Simulation summary

| Compound | Symmetry | Case | Functional | Remark | Energy ΔE above the bulk crystalline phase (T = 0 K) [eV per atom] | Excess energy normalized by the nominal surface area at 0 K [J/m^2] |
|---|---|---|---|---|---|---|
| aluminum (Al) | Fm$\bar{3}$m, #225 | free-standing (111) nanofilm (thickness 1.15 nm), 5 monolayers | r2SCAN meta-GGA | not checked against measurements | 0.164 | 0.95 |
| tungsten (W) | Im$\bar{3}$m, #229 | free-standing (110) nanofilm (thickness 0.67 nm), 3 monolayers | RPBE on rescaled r2SCAN geometries | not checked against measurements | 0.957 | 3.18 |